DFT results

Crystal, Symmetry, Theory, Remark, Mixing enthalpy with respect to Pm SnWO5 and Pm HfWO5 [meV/atom]
HfSnW2O10, Cm, rev-vdW-DF2, doubtful: it includes the strain energy of another functional's geometry, -16.6